First-principles data

Compound & Space group & Case & Theory & Conduction band minimum below the vacuum level [eV] \\
\hline
CaAg$_2$Se$_2$ & P$\bar{3}$m1 & (11$\bar{2}$0)-oriented surface, 4.3 Å thick layer & r2SCAN+D4 & 3.4 \\
ZnGa$_4$As$_4$S & R3m & (11$\bar{2}$0)-oriented surface, 4.0 Å thick layer & r2SCAN+D3(BJ)-ATM & 3.6 \\